Calculated properties

1. Ba3AsP2 (11-21) surface in P-62m: r²SCAN+rVV10 (remark: may be polar) surface formation energy 0.76 J/m2
2. Nb4GaC2 (0001) surface in P6_3/mmc: r2SCAN surface formation energy 2.49 J/m2
3. MgRh2S4 (311) surface in Fd-3m: r2SCAN surface formation energy 1.09 J/m2
4. In2SnTe in I-42d, (102) surface: r2SCAN surface formation energy 0.42 J/m2
5. rutile MnF2 in P42/mnm, (110) surface: r²SCAN+U surface formation energy 0.55 J/m2
6. AuCu3-type ThSn3 (221) surface in Pm-3m: r²SCAN+rVV10 surface formation energy 0.93 J/m2
7. Sr3Nb2O8 (10-11) surface in R-3m, another termination: r²SCAN+rVV10 surface formation energy 1.26 J/m2
8. KYSiS4 (011) surface in P2_1: r2SCAN surface formation energy 0.28 J/m2
9. LiTi2S4 (20-1) surface in C2/m: r²SCAN+rVV10 surface formation energy 0.57 J/m2
10. Cu7Ag in Fm-3m, (100) surface: r2SCAN surface formation energy 1.52 J/m2
11. Y3Co2Ge7 (110) surface in Cmmm, non-spin-polarized: r2SCAN surface formation energy 1.02 J/m2
12. Zr6RuBi2 (21-30) surface in P-62m: r2SCAN surface formation energy 1.36 J/m2
13. CsCl-type LaAg (211) surface: r2SCAN surface formation energy 0.89 J/m2
14. TlSeS (310) surface in C2: r²SCAN+rVV10 (remark: perhaps lowered by a distortion) surface formation energy 0.28 J/m2
15. MgPd6Ga (001) surface in Cmmm: r2SCAN surface formation energy 1.50 J/m2
16. Ca3Zn3Ga2 (021) surface in Cmcm: r2SCAN surface formation energy 0.84 J/m2